Simulation summary

Q: What does ωB97M-V//r2SCAN+rVV10 with a CCSD(T) cluster correction give for the reaction O-H* + SiMe3(NMe2) + H2O → O-SiMe3* + HNMe2 + H2O (first ligand exchange) on OH-terminated α-cristobalite SiO₂(101), 4.9 single SiOH/nm² (lateral cell area of 1.63 nm²) (remark: not checked against measurements)?
A: The co-adsorption energy of both molecules before reaction (negative if bound) is -1.59 eV, the reaction energy (from the separated reactants to the separated products) is -1.02 eV, the reaction energy (from the separated reactants to the adsorbed products, before desorption) is -2.03 eV and the desorption energy of both gaseous products is 1.01 eV.